{"formula": "interfacial Cl at coincident Cu(111)/w-AlN(000-1) (N-terminated)", "case": "most stable interstitial site that displaces no host atom, one solute atom per 0.72 nm², matched at 13:9 surface cells, rotated by 13.9°, AlN strained by -2.2% and -2.2%", "xc": "r²SCAN", "remark": "not checked against measurements; an idealized interface, with no sites tried inside the AlN; the cell's two interfaces act on each other across the thin layer; it's nearly two separate defects in one place; may depend strongly on the coverage", "segregation energy from a substitutional site in bulk Cu (negative if bound) [eV]": -1.19}
{"formula": "interfacial Cr in the Cu(111)/Ti-TiN(111) coincidence interface (Ti-terminated TiN)", "case": "substituting on the most compressed Cu site, one solute atom per 0.66 nm², matched at 4:3 surface cells, rotated by 30°, TiN strained by -2.4% and -2.4%", "xc": "r²SCAN", "remark": "not checked against measurements; an idealized interface, with no sites tried inside the TiN", "segregation energy from a substitutional site in bulk Cu (negative if bound) [eV]": 0.00}
{"formula": "phosphorus at the coincidence-site-lattice interface between copper (111) and tantalum-terminated rock-salt TaN(111)", "case": "one solute atom per 0.72 nm², matched at 13:9 surface cells, rotated by 13.9°, TaN strained by -2.3% and -2.3%", "xc": "r²SCAN", "remark": "not checked against measurements; an idealized interface, with no sites tried inside the TaN; the partner has distorted", "segregation energy from a substitutional site in bulk Cu (negative if bound) (most stable site) [eV]": -1.15}
{"formula": "Pt at the Cu Σ3 (112)[1-10] symmetric tilt GB (fcc)", "case": "substituting for Cu 2.5 Å from the boundary plane, one solute atom per 0.63 nm²", "xc": "r²SCAN", "remark": "this method missed its lab check", "segregation energy from a substitutional site in bulk Cu (negative if bound) [eV]": 0.02}